Simulation summary

With r2SCAN, we obtain for AuCu3-type ScGa<sub>3</sub> a formation energy of -0.5 eV/atom.
With HSEsol, we obtain for monoclinic Zr<sub>5</sub>NbC<sub>5</sub> (space group C2/m, monoclinic) (+0.75% uniaxial strain along [001]) a volume of 13 Å³/atom.
Calculations on monoclinic Zn<sub>2</sub>SnGeP<sub>4</sub> (space group C2, monoclinic) (I-4 order) with HSE06 yield a lattice constant a of 7.875 Å, a lattice constant b of 11.04 Å, a lattice constant c of 5.566 Å, a density of 4.328 g/cm³ and a mean distance to the nearest neighbour of 2.372 Å.
Calculations on trigonal Ir<sub>2</sub>Ni (space group P-3m1, trigonal) (+1.5% biaxial strain in the (11-20) plane) with HSE12s yield a volume of 13 Å³/atom.
Calculations on Al4Se4TeS (space group Pmm2) (-3% biaxial strain in the (100) plane) with r2SCAN yield a volume of 27 Å³/atom.
Calculations on hexagonal Zr<sub>6</sub>MnSn<sub>2</sub> (space group P-62m, hexagonal) with PET-OMat-S (machine-learned potential) yield a formation energy of -0.4 eV/atom.
Calculations on tetragonal Zr<sub>4</sub>CoNi (space group I422, tetragonal) with PBEsol yield a formation energy of -0.3 eV/atom.
Calculations on hexagonal Sn<sub>2</sub>Se (space group P6<sub>3</sub>/mmc, hexagonal) with AM05 yield a formation energy of -0.1 eV/atom.
Calculations on orthorhombic Sn<sub>5</sub>Zn<sub>2</sub>Se<sub>3</sub>Te<sub>4</sub> (space group Imm2, orthorhombic) with r2SCAN (remark: doubtful: it includes the strain energy of another functional's geometry) yield a formation energy of -0.3 eV/atom.
With PBEsol, we obtain for orthorhombic NiPtSe<sub>2</sub> (space group Pnnm, orthorhombic) a density of states within about 0.2 eV of the Fermi level of 0.605 states/eV per atom.
With MACE-MPA-0 (machine-learned potential), we obtain for tetragonal WMn<sub>2</sub>Ge (space group P4/mmm, tetragonal) an elastic constant C44 of 89.73 GPa, a Poisson's ratio (Hill average) of 0.301, a longitudinal speed of sound in a polycrystal of 4.530 km/s, a transverse speed of sound in a polycrystal of 2.417 km/s and an elastic Debye temperature of 344.4 K.
Calculations on Li2ReSe3 (space group R-3c) with LDA yield a density of states within about 0.4 eV of the Fermi level of 0.513 states/eV per atom.